{"formula": "4H-SiC", "case": "substitutional Ge on the Si site neighboring a vacancy on the C sublattice (Ge_Si–V_C), 4H polytype, charge -1, spin 1/2, on the hexagonal site of C and the hexagonal site of Si, about C1 symmetry, nucleus: C with 4 Si at 1.87 to 1.91 Å, 4.74 Å from the atom with the most spin", "xc": "DD-PBE0 on HSE06 geometries", "isotropic HFCC for ¹³C [MHz]": 22.6, "anisotropic ¹³C HFC A_aniso (A∥ = A_iso + 2A_aniso) [MHz]": 4.00, "site spin magnetisation (Voronoi-cell integration) [electrons]": 0.038}
{"formula": "cubic C", "sg": "#227", "case": "substitutional Cu (Cu_C), charge 0, spin 3/2, about Td symmetry, nucleus: C with 4 C at 1.54 to 1.55 Å, 2.96 Å from the atom with the most spin, mean of 12 alike", "xc": "PBEsol on HSE06 geometries", "isotropic HFCC for ¹³C [MHz]": 1.84, "anisotropic ¹³C HFC A_aniso (A∥ = A_iso + 2A_aniso) [MHz]": -0.36, "site spin magnetisation (Voronoi-cell integration) [electrons]": 0.011}